Computed values

compound & symmetry & case & functional & remark & result \\
\hline
bare Cu(111) slab & - & reaction C6H6N* + H2 → aniline + H* at a full inhibitor layer of aniline (bound by aniline → C6H6N* + ½ H2; 5.4 per nm²), 1.48 nm² cell & rev-vdW-DF2//r2SCAN+rVV10 & r2SCAN+rVV10 missed its lab check on layers' densities and losses & reaction energy from the separated reactants to the adsorbed products -0.44 eV; reaction energy from the separated reactants to the separated products 0.24 eV; overall reaction energy, separated reactants to separated products (annealed surface) -0.05 eV; desorption energy E_des of the gas-phase product 0.69 eV \\
rock-salt magnesium oxide & - & C on the O site, charge 0, spin 1, about D3d symmetry, nucleus: O with 6 Mg at 2.10 to 2.14 Å, 2.97 Å from the atom with the most spin, mean of 6 alike & HSE06 hybrid DFT & - & ¹⁷O Fermi contact term -8.58 MHz; anisotropic ¹⁷O hyperfine coupling constant b (A∥ = a + 2b) -3.31 MHz; CQ(¹⁷O) 0.32 MHz; nuclear quadrupole coupling asymmetry η 0.40; spin density integrated over the atom's Voronoi cell 0.038 electrons; Ns↑ − Ns↓ in the atom's PAW sphere 0.002 electrons \\
amorphous oxide of In and Zn in the atomic ratio 1:3 & - & Zn atom (bonded to 4 O at 1.91 to 2.19 Å), defect-free, quenched sample 4 & r2SCAN with semicore states & such values missed their lab check; a learned potential made the glass & ⁶⁷Zn quadrupole coupling C_Q (eQV_zz/h) -28.0 MHz \\
In-Ga-Zn oxide (amorphous, 1:2:1 metal atomic ratio) & - & O atom (bonded to 3 Ga; 3.58 Å from the defect) at interstitial H (charge +1; as a hydroxyl; nearest metals Ga at 2.4 Å, Ga at 2.4 Å, Zn at 2.4 Å, Ga at 2.7 Å and Zn at 2.9 Å) & HSE06 on r2SCAN geometries & such values missed their lab check; a learned potential made the glass & nuclear quadrupole coupling constant C_Q of ¹⁷O 5.92 MHz \\
amorphous InGaZnO4 (a-InGaZnO4) & - & Ga atom (with a share of the trapped electrons; neighbours O at 1.92, 1.96 and 1.97 Å; nearest metal Zn at 2.46 Å; 2.87 Å from the defect) at an O vacancy holding one H (charge -1; as H on metal; the missing O was bonded to 1 In, 2 Ga and 1 Zn; nearest metals Zn at 1.8 Å, Ga at 2.2 Å, Ga at 2.4 Å, In at 2.5 Å and Ga at 2.9 Å) & r2SCAN meta-GGA & not checked against measurements; a learned potential made the glass; it may ionize in a larger cell; metals trap two of the electrons, and in HSE06 such forms are almost never as stable as charge +1; includes a lasting rearrangement of the glass; without the cell's charged background, about 0.2 eV higher per unit of positive charge; with the core hole its sign may differ & Ga 1s BE shift (initial state only) vs. mean Ga BE of the defect-free film 0.26 eV; initial-state Ga 1s core-level shift (CLS) from the same atom's binding energy in the pristine structure 0.25 eV \\
ionizing electron–RuCl(CO) collision in the gas phase that yields the RuCl cation, a neutral CO fragment and 2 free electrons & - & - & PBE0-D3(BJ)//ωB97X-D3(BJ) & not checked against measurements; a ground state's spin is unsure & thermodynamic threshold energy at 0 K 10.17 eV \\
decomposition of adsorbed CHNH to adsorbed CH and NH over the Mo/N-terminated (001) surface of β-Mo2N & - & - & optB88-vdW//rev-vdW-DF2 & not checked against measurements & reaction energy E_rxn, non-interacting separate adsorbates -0.85 eV \\
dissociation of adsorbed CH2CNH into adsorbed CH2CN and an adsorbed H atom on Ni-terminated δ-Ni2Si(100) (axes b < a < c) & - & - & r2SCAN+rVV10//rev-vdW-DF2 & not checked against measurements & reaction energy E_rxn, non-interacting separate adsorbates 0.03 eV \\
nickel monoaluminide (NiAl) & Pm-3m & in compression along [100], other stresses relaxed & r2SCAN meta-GGA & past the first instability in r2SCAN & lowest elastic wave modulus when strained 12% in compression 4.7 GPa; lowest elastic wave modulus when strained 20% in compression -24.4 GPa; lowest elastic wave modulus when strained 30% in compression -137.7 GPa \\
initially bare Mo(110), after adsorbing 28.6 F per nm² & - & reaction 1/2 F2(g) → F(surface), 0.84 nm² cell & rev-vdW-DF2//r2SCAN+rVV10 & r2SCAN+rVV10 missed its lab check; a rebuilt layer, which a real surface needn't reach & average reaction energy from zero to this coverage -3.40 eV; incremental reaction energy, averaged from 21.5 per nm² up to this coverage -2.88 eV \\
P21/c monoclinic phase of HfO2 with Sr dopants at 6.25% of cation sites and charge-neutralizing O vacancies at 3.12% of sites & - & stress-free, one quasi-random Hf30Sr2O62 cell & r2SCAN meta-GGA & not checked against measurements & total energy difference with respect to the polar Pca2_1 polymorph -22.9 meV per formula unit \\
CH3CH(CH3)CH3 adsorbed on Al-terminated Al3Ta(110) & - & - & RPBE//rev-vdW-DF2 & the same calculation in rev-vdW-DF2 missed its lab check & E_ads (negative if bound) 0.16 eV; formation energy relative to CH4(g) and H2(g) 2.53 eV \\